{"compound": "Nb6AlBi", "space_group": "P4/nmm", "method": "r²SCAN", "D_calc [g cm⁻³]": 8.44, "ΔE vs. competing phases [meV per atom]": 51, "E_coh per atom [eV per atom]": 5.66, "DOS(EF) [per eV per atom]": 0.64}
{"compound": "HfCo2Si2(116)", "space_group": "I4/mmm", "system": "NM calculation", "method": "r²SCAN", "surface energy [J m⁻²]": 2.28}
{"compound": "Li17EuTa18O35N", "space_group": "Cm", "method": "r²SCAN", "mean atomic volume [A^3/atom]": 9.8}
{"compound": "K2PtP2", "space_group": "Cmcm", "method": "r²SCAN+rVV10", "mean atomic volume [A^3/atom]": 25.7}
{"compound": "niobium digermanide", "space_group": "Cmcm", "method": "r²SCAN", "D_calc [g cm⁻³]": 7.86, "ΔE vs. competing phases [meV per atom]": 148, "E_coh per atom [eV per atom]": 4.90, "DOS(EF) [per eV per atom]": 0.51, "measured": "NbGe2 (CrSi2 type, P6222): density = 8.295 g/cm³ (X-ray density)"}
{"compound": "Pb2Mn3O8", "space_group": "C2/m", "method": "r²SCAN+U", "net magnetic moment μ [μ_B/atom]": 0.69}
{"compound": "ScAu2Al", "space_group": "P63/mmc", "method": "r²SCAN", "net magnetic moment μ [μ_B/atom]": 0.00}
{"compound": "LuBiMg2O6", "space_group": "R3", "method": "r²SCAN", "net magnetic moment μ [μ_B/atom]": 0.00}
{"compound": "MgF2", "space_group": "Pa-3", "method": "r²SCAN", "net magnetic moment μ [μ_B/atom]": 0.00}
{"compound": "Ni30OsSi9", "space_group": "Cm", "method": "r²SCAN", "enthalpy of formation [eV per atom]": -0.35}
{"compound": "Zr26Pd27Sn25", "space_group": "R3", "method": "r²SCAN", "remark": "the magnetic order is undecided", "max. atomic moment [Bohr magnetons]": 0.12, "magnetization [T]": 0.01, "abs(P(EF)) [%]": 95}
{"compound": "Y2SeS2", "space_group": "Pnma", "method": "the study of doping limits (r²SCAN, against HSE06's band edges)", "p-type pinning level E_pin − E_VBM [eV]": -0.09, "n-type doping limit below the conduction band minimum [eV]": -1.26}
{"compound": "CaTbFe2Si4", "space_group": "Pm", "method": "PBEsol", "mean atomic volume [A^3/atom]": 16.1}
{"compound": "potassium sodium niobate(100)", "space_group": "P4mm", "method": "r²SCAN", "surface energy [J m⁻²]": 1.17}
{"compound": "Sc3BiAs", "space_group": "Pnma", "method": "r²SCAN", "modulus of rigidity (G) [GPa]": 47, "modulus of elasticity [GPa]": 118}
{"compound": "Ba5Nb2O9(O2)", "space_group": "Cmcm", "system": "(021)-oriented surface", "method": "r²SCAN", "surface energy [J m⁻²]": 0.83}